DFT results

Formula & Symmetry & Case & Theory & Formation energy [eV/atom] \\
\hline
LiCuS & P4/nmm & - & DFT-r2SCAN & -0.83 \\
Mo$_{3}$NaRbO$_{10}$ & Pnma, No. 62 & - & DFT-r2SCAN & -2.19 \\
CsLiWO4 & P63 & no spin & DFT-r2SCAN & -2.42 \\
ZnP$_{2}$S$_{3}$ & P$\bar{1}$, No. 2 & - & r2SCAN+rVV10 & -0.42 \\